DFT results

When K2Pb2S3 (C2/c) is calculated with r2SCAN, the crystal density is 4.15 g/cm³, the ΔE vs. competing phases is -23 meV/atom and the cohesive energy is 3.29 eV atom⁻¹. When cubic Sn2Ru (Fm-3m) is calculated with PBE, the magnetic moment is 0.00 μB/atom.